First-principles data

When the reaction AlH2(Me-amd)* → AlH2* + Me-amd* on Al/Sc-terminated Al3Sc(111) (Me-amd: N,N'-dimethylacetamidinate) is calculated with rev-vdW-DF2 (remark: this method missed its lab check; DFT didn't follow the whole path), the activation barrier relative to the adsorbed reactant is 0.31 eV and the ETS − E(gas-phase reactant) is -1.16 eV.
When one Rh atom on free-standing pristine monolayer MoS2 in the 1H phase, under 6% biaxial tension is calculated with r2SCAN+rVV10 (remark: not checked against measurements; a trap on the path costs more to leave), the activation energy for penetration of the sheet from the site where it lands is 1.04 eV.
When an isolated Si adatom on graphene is calculated with transition-state theory on rev-vdW-DF2 with r2SCAN+rVV10's prefactor (remark: the same calculation in r2SCAN+rVV10 missed its lab check on barriers; only a scale, as the barrier is under 3 kT), the adatom hop rate per path along the easy diffusion direction at 25 °C is 4.9e+11 s⁻¹, the adatom hop rate per path along the easy diffusion direction at 100 °C is 8e+11 s⁻¹, the adatom hop rate per path along the easy diffusion direction at 250 °C is 1.4e+12 s⁻¹ and the adatom hop rate per path along the easy diffusion direction at 400 °C is 1.9e+12 s⁻¹.
We ran one-shot HSE06 on r2SCAN+rVV10 orbitals and geometries on a Pca2_1 HfO2 (010) slab in vacuum (6 cation layers) (c-axis polarization, NH-for-O substitution on both sides of the slab (1 per side, cell area 26 Å²)) (remark: this method missed its lab check; sensitive to the arrangement of H; the k-mesh can miss a band edge) and found that its depth of the bulk valence band maximum below the average of the two surface vacuum levels is 7.77 eV.
When F substituting for one Mo atom at a depth of 0.7 Å in Mo(111) (F shifts off the site during geometry optimization) is calculated with rev-vdW-DF2 (remark: this method missed its lab check on pure metals), the ΔE for host + HF(g) → host with F replacing one Mo + ½ H2(g) + Mo(s) is -0.09 eV and the E_seg (vs. equivalent site 5.2 Å deep, negative when this site is preferred) is -3.86 eV.
When the metal atom (of those within 4 Å) whose 1s level changes most at interstitial H (charge +1) in amorphous InGaZnO4 with a low mass density of 4.75 g cm⁻³ is calculated with HSE06 ΔSCF on r2SCAN geometries (remark: not checked against measurements; a learned potential made the glass; without the cell's charged background, about 0.2 eV higher per unit of positive charge; some sites aren't minima in HSE06; some sites include a lasting rearrangement of the glass), the average Zn 2p binding energy shift for 11 sites occupied by Zn, with respect to the Zn average in the defect-free film is 0.38 eV, the ΔEB(Zn 2p) relative to the Zn average in the defect-free film (minimum of 11 Zn sites) is -0.21 eV, the highest Zn 2p core-level shift among 11 Zn sites, relative to the mean Zn 2p binding energy of the defect-free film is 0.98 eV, the avg. ΔBE(Zn 2p) (4 sites bonded to 3 O, vs. mean Zn BE of the defect-free film) is 0.66 eV and the avg. ΔBE(Zn 2p) (7 sites bonded to 4 O, vs. mean Zn BE of the defect-free film) is 0.22 eV.
When a Fe dopant on a Si site in disilicon dinitride oxide (Si2N2O) (Cmc2_1) (charge 0, spin 2, about C1 symmetry, nucleus: N with 2 Si at 1.70 Å and 1 Fe at 1.88 Å, 1.88 Å from the atom with the most spin) is calculated with HSE, the ¹⁴N isotropic hyperfine coupling constant is 8.50 MHz, the ¹⁴N dipolar HFCC A_dip (A∥ = A_iso + 2A_dip) is -1.23 MHz, the ¹⁴N nuclear quadrupole coupling constant is -1.48 MHz, the asymmetry parameter η is 0.20, the net spin within the atom's Voronoi cell is 0.184 electrons and the integrated s spin density inside the atomic PAW sphere is 0.013 electrons.
When a free-standing (110) film of 9 cation layers cut from rock salt (Fm-3m) AlN (bare) is calculated with r2SCAN+rVV10 (remark: not checked against measurements), the ECoN in cation layer 1 from the surface (mean of both sides) is 3.9, the ECoN in cation layer 2 from the surface (mean of both sides) is 5.8, the ECoN in cation layer 3 from the surface (mean of both sides) is 6.0, the ECoN in cation layer 4 from the surface (mean of both sides) is 6.0 and the ECoN in cation layer 5 from the surface (mean of both sides) is 6.0.
When cyclo[CCH2CH2CHCHCH2CH2CH] adsorbed on Si-terminated IrSi(011) (axes b < a < c) is calculated with rev-vdW-DF2, the Bader charge on the adsorbate (net) is -1.18 e, the work-function difference between the surface with and without the adsorbate, one adsorbate per 1.57 nm² is -0.71 eV and the highest harmonic wavenumber of the adsorbate is 2990 cm⁻¹.
When antipolar orthorhombic (Pbca) ZrO2 doped with 3.12 cat.% Sr, charge-compensated by oxygen vacancies on 1.56% of the O sites (film constrained in plane to the (001) net of the polar phase, biaxially strained by +2%, own lowest-energy orientation, alloy modeled by one Zr31SrO63 SQS) is calculated with HSE06 on r2SCAN+rVV10 geometries (remark: not checked against measurements), the ΔE relative to the polar Pca2_1 film is -16.7 meV per formula unit.
When the reaction [C2H3O2]* + Hf(NMe2)4 → NMe2* + [C2H3O2]Hf(NMe2)3* (Hf(NMe2)4 = tetrakis(dimethylamido)hafnium) at a full inhibitor layer of acetic acid (bound by AcOH → C2H3O2* + ½ H2; 6.7 per nm²), less one molecule per cell, on pristine Cu(111) (lateral cell area 1.48 nm², under 10 Pa of gas) is calculated with transition-state theory on optB88-vdW//r2SCAN+rVV10 (remark: not checked against measurements; from a constrained structure, not a true saddle; the top may be a constrained point on the way into the layer; with estimated vibrations), the activation energy for reaction out of the adsorbed state from the Arrhenius equation at 250 °C is 0.46 eV, the log10 of the surface reaction rate constant relative to the adsorbed state, k in s⁻¹, T = 250 °C is 5.5, the log10(k_rev/s⁻¹) at 250 °C is 9.1 and the log10 of the gross forward rate per site in s⁻¹ at 250 °C, not corrected for the reverse reaction is -1.2.
When monoclinic (P21/c) Hf0.5Zr0.5O2 with Y on 12.5% of the cation sites and compensating vacancies on 3.12% of the O sites (clamped to the polar phase's (001) plane at 0% biaxial strain, in its own lowest orientation, one quasi-random Hf14Zr14Y4O62 cell) is calculated with r2SCAN+rVV10 (remark: not checked against measurements), the minimum pseudocubic lattice parameter is 5.079 Å, the intermediate axis length of the pseudocubic unit cell is 5.255 Å and the length of the longest pseudocubic cell edge is 5.311 Å.